Computed values

When RbCuHfSe3 [Cmcm] (temperature: 300) is calculated with DFT-r2SCAN, the largest principal value of the r2SCAN BTE lattice thermal conductivity tensor at room temperature is 2.30 W/m-K, the mean κ_lat at room temperature with no phonon–isotope scattering (r2SCAN phonon BTE) is 1.58 W/m-K, the 4-phonon to total scattering rate ratio for heat-carrying modes (phonon BTE, r2SCAN, 300 K) is 16.5 %, the phonon mean free path at 50% cumulative lattice thermal conductivity at room temperature (BTE, r2SCAN) is 11.9 nm, the κ_lat along the a axis at room temperature from the phonon Boltzmann equation in r2SCAN is 2.30 W/m-K and the component of the lattice thermal conductivity tensor along b at room temperature (DFT-r2SCAN, BTE) is 0.52 W/m-K.
We ran DFT-r2SCAN on PbMg2GeN4 [Pmn21] and found that its K0 is 135 GPa.
We ran DFT-r2SCAN on the (112) surface of SrIrIn5 [P4/mmm] and found that its work function is 3.69 eV.
When BaMgO2 [P3121] is calculated with DFT-HSE06, the E_f is -2.63 eV per atom.
We ran r²SCAN, from the optical spectrum on NdGeSi [Imma] and found that its intraband plasma energy ħω_p is 5.11 eV.
When nickel(II) metavanadate(110) surface [C2/c] is calculated with r²SCAN+U, the IP is 8.63 eV.
We ran PBE0 on Ca3Al2O6 [R3] (remark: without LO-TO splitting) and found that its highest-frequency Γ mode without LO–TO splitting is 952 1/cm.
We ran Boltzmann equation in the hybrid HSE06 on ZnInGaSe4 [I-4] (temperature: 300) and found that its orientationally averaged κph at room temperature from the BTE with HSE06 force constants is 6.53 W/m-K, its lowest directional lattice thermal conductivity at room temperature from the Boltzmann transport equation with HSE06 is 6.29 W/m-K, its anisotropy factor κ_lat(max)/κ_lat(min) at room temperature from the BTE with the HSE06 hybrid functional is 1.11, its average fractional linewidth Γ/ω at room temperature from the HSE06 phonon BTE is 0.81 % and its coherence fraction κC/κL at room temperature (HSE06, BTE) is 0.80 %.